{"compound": "MgCdSn₂P₄", "space_group": "I4̄", "method": "r²SCAN+rVV10", "calculated density [g/cc]": 4.14, "energy relative to competing phases [meV per atom]": -1, "cohesive energy per atom [eV per atom]": 3.32}
{"compound": "CdGaAlSnP₄", "space_group": "I4̄", "method": "hybrid DFT (HSE06)", "calculated minimum direct band gap [eV]": 1.67, "bandgap calculated with spin–orbit coupling (SOC) [eV]": 1.64, "calculated density [g/cc]": 4.12, "energy relative to competing phases [meV per atom]": 19}
{"compound": "ZnMnO₂", "space_group": "R3̄m", "method": "r²SCAN+U", "enthalpy of formation [eV per atom]": -1.8}
{"compound": "ThMg₂₆B₅₄", "space_group": "P6/mmm", "method": "DFT (r2SCAN)", "V/N [Å³ per atom]": 10}
{"compound": "SbTe₂ (011̄5)", "space_group": "R3̄m", "method": "r²SCAN+D4", "surface energy σ [J m-2]": 0.2}
{"compound": "Rb₂CrSe₃", "space_group": "C2/m", "method": "r²SCAN+rVV10", "enthalpy of formation [eV per atom]": -1.0}
{"compound": "FePd13", "space_group": "C2/m", "system": "(110) surface", "method": "DFT (r2SCAN)", "surface energy σ [J m-2]": 1.5}
{"compound": "Cs₃Li₂GeAsP₂ (100)", "space_group": "Cmcm", "method": "band alignment in G0W0 (on r²SCAN's bands)", "ionization energy (G0W0) [eV]": 3.73, "G0W0 electron affinity of the most stable surface [eV]": 1.73}
{"compound": "K3Na2In4I9", "space_group": "Immm", "method": "r²SCAN+rVV10", "magnetic moment per atom [μB/atom]": 0.0}
{"compound": "Y₈WMo₇O₂₄", "space_group": "P1", "method": "r²SCAN+U", "shear modulus G [GPa]": 69, "Young's modulus (Y) [GPa]": 185}
{"compound": "NaYb₂Ta₇C₈", "space_group": "P3̄m1", "system": "without spin polarization", "method": "DFT (r2SCAN)", "V/N [Å³ per atom]": 13}
{"compound": "Pt5Cd2AlSi7", "space_group": "C2/c", "method": "DFT (r2SCAN)", "calculated density [g/cc]": 9.30, "energy relative to competing phases [meV per atom]": 6, "cohesive energy per atom [eV per atom]": 4.99, "DOS at the Fermi level [per eV per atom]": 0.27}
{"compound": "Ti₂CO (0001)", "space_group": "R3̄m", "method": "DFT (r2SCAN)", "surface energy σ [J m-2]": 1.7}
{"compound": "Ti₂B₂O₇", "space_group": "C2/c", "method": "DFT (r2SCAN)", "calculated bandgap energy [eV]": 2.6}
{"compound": "MgSnN₂", "space_group": "P4̄m2", "method": "r²SCAN+rVV10", "calculated density [g/cc]": 5.15, "energy relative to competing phases [meV per atom]": 29, "cohesive energy per atom [eV per atom]": 4.24}
{"compound": "TaNiB", "space_group": "Cmcm", "method": "DFT (r2SCAN)", "bulk modulus [GPa]": 273}
{"compound": "LaBiAl₂O₆", "space_group": "Cmc2₁", "method": "hybrid DFT (HSE06)", "calculated minimum direct band gap [eV]": 5.24}
{"compound": "VAs₂O₅", "space_group": "C2/c", "method": "r²SCAN+U", "enthalpy of formation [eV per atom]": -1.8}
{"compound": "FeIr₃", "space_group": "Pm3̄m", "method": "DFT (r2SCAN)", "shear modulus G [GPa]": 162, "Young's modulus (Y) [GPa]": 414}
{"compound": "CuScW₂O₈", "space_group": "C2/c", "method": "hybrid DFT (HSE06)", "calculated minimum direct band gap [eV]": 2.03, "bandgap calculated with spin–orbit coupling (SOC) [eV]": 1.83}
{"compound": "BaLa₂O₄ (302)", "space_group": "Pnma", "method": "r²SCAN+rVV10", "surface energy σ [J m-2]": 1.0}
{"compound": "Rb6V2O7(O2)", "space_group": "P21", "method": "DFT (r2SCAN)", "V/N [Å³ per atom]": 19}
{"compound": "wurtzite BeTe (101̄0)", "space_group": "P6₃mc", "system": "atoms: as cut, against: CdTe", "method": "r²SCAN+rVV10", "ionisation energy I at the semilocal level [eV]": 4.97, "semilocal electron affinity χ = E_vac − EC [eV]": 2.45}
{"compound": "Ac₂NTe (103)", "space_group": "P4/nmm", "method": "DFT (r2SCAN)", "E_vac − EF [eV]": 2.3}